Calculated properties

PBE gives a Sn5Sb(010) slab [Cm, no. 8] (6.0 Å film) (remark: doubtful) a DOS near EF (about ±0.2 eV) of 0.432 states/eV per atom.

WC gives a rock-salt tin arsenide(001) slab (17.1 Å film) (remark: doubtful) a DOS near EF (about ±0.2 eV) of 0.503 states/eV per atom.